Simulation summary

| compound | symmetry | case | functional | remark | result |
|---|---|---|---|---|---|
| monoclinic Al7 B1 N8 | Cm | Au-for-Al substitution, chemically ordered alloy, 4b site, 4 N neighbors, mean bond length 1.90 Å | r²SCAN with HSE06 band edges | a charge may not be stable | ZPL energy for hole capture by the -2 charge state 2.57 eV; reorganisation energy λ for hole capture by a centre of charge -2 0.61 eV; ⟨ħω⟩ (h⁺ capture, initial q = -2) 64 meV; lower bound on the Huang–Rhys factor S for hole capture in charge state -2 9.5; classical barrier ΔEb for non-radiative hole capture in the -2 charge state 1.59 eV; FWHM at 300 K of the luminescence from hole capture by a centre of charge -2 0.51 eV |
| zinc-blende aluminium phosphide | F-43m | Pd in an interstitial position | DD-RSH-CAM | a lower state may be missing; a charge may not be stable; this method missed its lab check on levels | zero-phonon line energy E_ZPL for capture of an electron by the defect with charge +1 2.20 eV; relaxation energy for electron capture in charge state +1 0.22 eV; average phonon energy for electron capture in charge state +1 44 meV; lower bound on the Huang–Rhys factor S for electron capture in charge state +1 4.9; classical energy barrier to non-radiative electron capture by the defect in charge state +1 4.56 eV; emission peak energy for radiative electron capture in charge state +1 1.99 eV |
| antiferroelectric lead zirconium oxide | - | N-for-O substitution, 4f site, 2 × Zr at mean 2.05 Å | r²SCAN with HSE06 band edges | this method missed its lab check on levels | zero-phonon line energy E_ZPL for capture of an electron by the defect with charge 0 2.90 eV; relaxation energy for electron capture in charge state 0 0.84 eV; average phonon energy for electron capture in charge state 0 44 meV; lower bound on the Huang–Rhys factor S for electron capture in charge state 0 18.9; classical energy barrier to non-radiative electron capture by the defect in charge state 0 1.27 eV; 300 K emission peak width (FWHM) for capture of a CBM electron by the 0 charge state 0.54 eV |
| alpha-bismuth triselenide | - | Fe in an interstitial position | r²SCAN+rVV10 with HSE06 band edges | a lower state may be missing; this method missed its lab check on levels | ZPL energy for hole capture by the +2 charge state 0.42 eV |
| cubic Dy₂O₃ (dysprosium(III) oxide) | Ia-3 | Co in an interstitial position | r²SCAN with HSE06 band edges | a lower state may be missing | zero-phonon line energy E_ZPL for capture of an electron by the defect with charge +2 2.92 eV; relaxation energy for electron capture in charge state +2 1.58 eV; 300 K emission peak width (FWHM) for capture of a CBM electron by the +2 charge state 0.75 eV |
| cubic Al8 As7 Sb1 | F-43m | O-for-Sb substitution, ordered alloy | DD-RSH-CAM | a charge may not be stable; this method missed its lab check on levels | ZPL energy for hole capture by the 0 charge state 1.15 eV; reorganisation energy λ for hole capture by a centre of charge 0 0.46 eV; ⟨ħω⟩ (h⁺ capture, initial q = 0) 31 meV; lower bound on the Huang–Rhys factor S for hole capture in charge state 0 14.6; classical barrier ΔEb for non-radiative hole capture in the 0 charge state 0.26 eV; PL band maximum ħω_max for radiative capture of a VBM hole in charge state 0 0.69 eV |
| 2H-molybdenum(IV) sulfide | P6₃/mmc | Ce-for-Mo substitution | DD-RSH-CAM | not checked against measurements | ZPL energy for hole capture by the -2 charge state 0.69 eV; reorganisation energy λ for hole capture by a centre of charge -2 0.03 eV; PL band maximum ħω_max for radiative capture of a VBM hole in charge state -2 0.67 eV; FWHM at 300 K of the luminescence from hole capture by a centre of charge -2 0.08 eV |
| Mg3CdTe4 | P-43m | Si on Mg's site, an ordered alloy | DD-RSH-CAM | a charge may not be stable | zero-phonon line energy E_ZPL for capture of an electron by the defect with charge +2 1.75 eV; relaxation energy for electron capture in charge state +2 0.48 eV; average phonon energy for electron capture in charge state +2 20 meV; lower bound on the Huang–Rhys factor S for electron capture in charge state +2 23.7; classical energy barrier to non-radiative electron capture by the defect in charge state +2 0.84 eV; emission peak energy for radiative electron capture in charge state +2 1.27 eV |
| rhombohedral aluminum trifluoride | - | Ag in an interstitial position | r²SCAN with HSE06 band edges | a lower state may be missing; the guest may have taken a host atom's site | ZPL energy for hole capture by the -1 charge state 8.89 eV; reorganisation energy λ for hole capture by a centre of charge -1 3.00 eV; FWHM at 300 K of the luminescence from hole capture by a centre of charge -1 1.01 eV |
| luzonite Ga3AlAs4 | P-43m | P on Ga's site, an ordered alloy | r²SCAN with HSE06 band edges | - | ZPL energy for hole capture by the 0 charge state 0.99 eV; reorganisation energy λ for hole capture by a centre of charge 0 0.13 eV; ⟨ħω⟩ (h⁺ capture, initial q = 0) 27 meV; lower bound on the Huang–Rhys factor S for hole capture in charge state 0 4.8; classical barrier ΔEb for non-radiative hole capture in the 0 charge state 1.46 eV; FWHM at 300 K of the luminescence from hole capture by a centre of charge 0 0.20 eV |
| CdTe (cadmium(II) telluride) | - | Ru in an interstitial position | DD-RSH-CAM | a lower state may be missing; this method missed its lab check on levels | zero-phonon line energy E_ZPL for capture of an electron by the defect with charge +2 1.54 eV; relaxation energy for electron capture in charge state +2 0.25 eV; average phonon energy for electron capture in charge state +2 15 meV; lower bound on the Huang–Rhys factor S for electron capture in charge state +2 16.7; classical energy barrier to non-radiative electron capture by the defect in charge state +2 1.70 eV; emission peak energy for radiative electron capture in charge state +2 1.29 eV |
| rhombohedral bismuth(III) telluride | - | Ta in an interstitial position | DD-RSH-CAM | a lower state may be missing; a charge may not be stable; this method missed its lab check on levels | ZPL energy for hole capture by the +2 charge state 0.45 eV; reorganisation energy λ for hole capture by a centre of charge +2 0.28 eV; ⟨ħω⟩ (h⁺ capture, initial q = +2) 7 meV; lower bound on the Huang–Rhys factor S for hole capture in charge state +2 38.1; classical barrier ΔEb for non-radiative hole capture in the +2 charge state 0.03 eV |
| GaAl3P4 | P-43m | C on Al's site, an ordered alloy | DD-RSH-CAM | a charge may not be stable; this method missed its lab check on levels | ZPL energy for hole capture by the 0 charge state 1.84 eV; reorganisation energy λ for hole capture by a centre of charge 0 0.94 eV; ⟨ħω⟩ (h⁺ capture, initial q = 0) 23 meV; lower bound on the Huang–Rhys factor S for hole capture in charge state 0 40.4; classical barrier ΔEb for non-radiative hole capture in the 0 charge state 0.21 eV; PL band maximum ħω_max for radiative capture of a VBM hole in charge state 0 0.90 eV |
| rhombohedral perovskite lanthanum aluminum oxide | - | W in an interstitial position | r²SCAN with HSE06 band edges | a lower state may be missing | zero-phonon line energy E_ZPL for capture of an electron by the defect with charge +3 2.70 eV; relaxation energy for electron capture in charge state +3 1.67 eV; average phonon energy for electron capture in charge state +3 39 meV; classical energy barrier to non-radiative electron capture by the defect in charge state +3 0.16 eV; 300 K emission peak width (FWHM) for capture of a CBM electron by the +3 charge state 0.75 eV |
| zircon (ZrSiO₄) | - | Zn in an interstitial position | HSE | a lower state may be missing; this method missed its lab check on levels | ZPL energy for hole capture by the +1 charge state 5.08 eV; reorganisation energy λ for hole capture by a centre of charge +1 1.04 eV; ⟨ħω⟩ (h⁺ capture, initial q = +1) 83 meV; classical barrier ΔEb for non-radiative hole capture in the +1 charge state 3.94 eV; PL band maximum ħω_max for radiative capture of a VBM hole in charge state +1 4.04 eV; FWHM at 300 K of the luminescence from hole capture by a centre of charge +1 0.72 eV |
| InN (indium(III) nitride) | - | Pd in an interstitial position | r²SCAN with HSE06 band edges | an unsure finite-size correction; a lower state may be missing; this method missed its lab check on levels | ZPL energy for hole capture by the +1 charge state 0.45 eV |
| cubic Al3 In1 P4 | P-43m | Cd-for-Al substitution, ordered alloy | DD-RSH-CAM | a charge may not be stable; this method missed its lab check on levels | zero-phonon line energy E_ZPL for capture of an electron by the defect with charge 0 2.12 eV; relaxation energy for electron capture in charge state 0 0.16 eV; average phonon energy for electron capture in charge state 0 34 meV; lower bound on the Huang–Rhys factor S for electron capture in charge state 0 4.8; classical energy barrier to non-radiative electron capture by the defect in charge state 0 5.87 eV; emission peak energy for radiative electron capture in charge state 0 1.96 eV |
| AlN (aluminium nitride) | - | B-for-Al substitution | HSE | - | zero-phonon line energy E_ZPL for capture of an electron by the defect with charge +1 5.06 eV; relaxation energy for electron capture in charge state +1 1.43 eV; average phonon energy for electron capture in charge state +1 60 meV; lower bound on the Huang–Rhys factor S for electron capture in charge state +1 24.1; classical energy barrier to non-radiative electron capture by the defect in charge state +1 2.29 eV; emission peak energy for radiative electron capture in charge state +1 3.62 eV |
| Ga3AlP4 | P-43m | Pd on Ga's site, an ordered alloy | r²SCAN with HSE06 band edges | - | zero-phonon line energy E_ZPL for capture of an electron by the defect with charge 0 1.20 eV; relaxation energy for electron capture in charge state 0 0.19 eV; average phonon energy for electron capture in charge state 0 29 meV; lower bound on the Huang–Rhys factor S for electron capture in charge state 0 6.3; classical energy barrier to non-radiative electron capture by the defect in charge state 0 1.38 eV; 300 K emission peak width (FWHM) for capture of a CBM electron by the 0 charge state 0.24 eV |
| cubic Mg1 Se4 Zn3 | P-43m | Sn-for-Se substitution, ordered alloy | DD-RSH-CAM | - | zero-phonon line energy E_ZPL for capture of an electron by the defect with charge +1 1.81 eV; relaxation energy for electron capture in charge state +1 0.51 eV; average phonon energy for electron capture in charge state +1 21 meV; lower bound on the Huang–Rhys factor S for electron capture in charge state +1 23.9; classical energy barrier to non-radiative electron capture by the defect in charge state +1 0.84 eV; emission peak energy for radiative electron capture in charge state +1 1.30 eV |
| zinc-blende ZnS | F-43m | Si on S's site | DD-RSH-CAM | - | ZPL energy for hole capture by the -1 charge state 2.36 eV; reorganisation energy λ for hole capture by a centre of charge -1 0.51 eV; ⟨ħω⟩ (h⁺ capture, initial q = -1) 26 meV; lower bound on the Huang–Rhys factor S for hole capture in charge state -1 19.6; classical barrier ΔEb for non-radiative hole capture in the -1 charge state 1.69 eV; PL band maximum ħω_max for radiative capture of a VBM hole in charge state -1 1.85 eV |
| tetragonal hafnium dioxide | - | Ir-for-Hf substitution | HSE | - | ZPL energy for hole capture by the -1 charge state 3.18 eV; reorganisation energy λ for hole capture by a centre of charge -1 1.18 eV; ⟨ħω⟩ (h⁺ capture, initial q = -1) 60 meV; classical barrier ΔEb for non-radiative hole capture in the -1 charge state 0.84 eV; PL band maximum ħω_max for radiative capture of a VBM hole in charge state -1 2.00 eV; FWHM at 300 K of the luminescence from hole capture by a centre of charge -1 0.69 eV |
| CuAu-I GaAlAs₂ | - | vanadium-for-Ga substitution, ordered alloy | DD-RSH-CAM | this method missed its lab check on levels | ZPL energy for hole capture by the -1 charge state 1.30 eV; reorganisation energy λ for hole capture by a centre of charge -1 0.23 eV; ⟨ħω⟩ (h⁺ capture, initial q = -1) 28 meV; lower bound on the Huang–Rhys factor S for hole capture in charge state -1 8.2; classical barrier ΔEb for non-radiative hole capture in the -1 charge state 1.29 eV; PL band maximum ħω_max for radiative capture of a VBM hole in charge state -1 1.08 eV |
| ceria (cerium(IV) oxide) | Fm-3m | Cd-for-Ce substitution | HSE | - | zero-phonon line energy E_ZPL for capture of an electron by the defect with charge +1 2.42 eV; relaxation energy for electron capture in charge state +1 1.14 eV; average phonon energy for electron capture in charge state +1 90 meV; lower bound on the Huang–Rhys factor S for electron capture in charge state +1 12.7; classical energy barrier to non-radiative electron capture by the defect in charge state +1 0.36 eV; emission peak energy for radiative electron capture in charge state +1 1.28 eV |
| hafnon (hafnium orthosilicate) | - | Ir-for-Si substitution | DD-RSH-CAM | - | ZPL energy for hole capture by the -1 charge state 4.78 eV; reorganisation energy λ for hole capture by a centre of charge -1 0.90 eV; ⟨ħω⟩ (h⁺ capture, initial q = -1) 86 meV; lower bound on the Huang–Rhys factor S for hole capture in charge state -1 10.4; classical barrier ΔEb for non-radiative hole capture in the -1 charge state 4.21 eV; PL band maximum ħω_max for radiative capture of a VBM hole in charge state -1 3.88 eV |
| tetragonal Al1 In1 P2 | P-4m2 | Ba-for-Al substitution | DD-RSH-CAM | this method missed its lab check on levels | zero-phonon line energy E_ZPL for capture of an electron by the defect with charge 0 1.60 eV; relaxation energy for electron capture in charge state 0 0.34 eV; average phonon energy for electron capture in charge state 0 23 meV; classical energy barrier to non-radiative electron capture by the defect in charge state 0 1.18 eV; emission peak energy for radiative electron capture in charge state 0 1.26 eV; 300 K emission peak width (FWHM) for capture of a CBM electron by the 0 charge state 0.32 eV |
| wurtzite CdSe | P63mc | Bi on Se's site | r²SCAN+rVV10 with HSE06 band edges | this method missed its lab check on levels | ZPL energy for hole capture by the -1 charge state 1.08 eV; reorganisation energy λ for hole capture by a centre of charge -1 0.27 eV; ⟨ħω⟩ (h⁺ capture, initial q = -1) 16 meV; lower bound on the Huang–Rhys factor S for hole capture in charge state -1 17.5; classical barrier ΔEb for non-radiative hole capture in the -1 charge state 0.60 eV; FWHM at 300 K of the luminescence from hole capture by a centre of charge -1 0.28 eV |
| cubic Al3 As4 In1 | P-43m | Ge-for-As substitution, ordered alloy | r²SCAN with HSE06 band edges | this method missed its lab check on levels | zero-phonon line energy E_ZPL for capture of an electron by the defect with charge 0 1.66 eV; relaxation energy for electron capture in charge state 0 0.22 eV; average phonon energy for electron capture in charge state 0 28 meV; lower bound on the Huang–Rhys factor S for electron capture in charge state 0 7.7; classical energy barrier to non-radiative electron capture by the defect in charge state 0 2.37 eV; 300 K emission peak width (FWHM) for capture of a CBM electron by the 0 charge state 0.26 eV |
| cubic Al4 As1 Sb3 | P-43m | Pt in an interstitial position, ordered alloy | r²SCAN+rVV10 with HSE06 band edges | a lower state may be missing | zero-phonon line energy E_ZPL for capture of an electron by the defect with charge +1 1.23 eV |
| triclinic Ge4 S3 Se1 | P-1 | C in an interstitial position, ordered alloy | r²SCAN+rVV10 with HSE06 band edges | a lower state may be missing; a charge may not be stable | zero-phonon line energy E_ZPL for capture of an electron by the defect with charge -1 1.04 eV; relaxation energy for electron capture in charge state -1 0.19 eV; average phonon energy for electron capture in charge state -1 47 meV; lower bound on the Huang–Rhys factor S for electron capture in charge state -1 3.9; classical energy barrier to non-radiative electron capture by the defect in charge state -1 0.97 eV; 300 K emission peak width (FWHM) for capture of a CBM electron by the -1 charge state 0.26 eV |
| orthorhombic Si₂CN₄ (silicon carbodiimide nitride) | Aea2 | Ru-for-C substitution | DD-RSH-CAM | - | ZPL energy for hole capture by the -1 charge state 4.15 eV; reorganisation energy λ for hole capture by a centre of charge -1 1.68 eV; ⟨ħω⟩ (h⁺ capture, initial q = -1) 75 meV; lower bound on the Huang–Rhys factor S for hole capture in charge state -1 22.4; classical barrier ΔEb for non-radiative hole capture in the -1 charge state 0.91 eV; PL band maximum ħω_max for radiative capture of a VBM hole in charge state -1 2.47 eV |
| cubic La2O3 | Ia-3 | Ag on La's site, on the 24d site with 6 O neighbours at a mean 2.45 Å | HSE | a charge may not be stable | zero-phonon line energy E_ZPL for capture of an electron by the defect with charge -1 3.28 eV; relaxation energy for electron capture in charge state -1 1.41 eV; average phonon energy for electron capture in charge state -1 50 meV; lower bound on the Huang–Rhys factor S for electron capture in charge state -1 28.4; classical energy barrier to non-radiative electron capture by the defect in charge state -1 0.62 eV; emission peak energy for radiative electron capture in charge state -1 1.87 eV |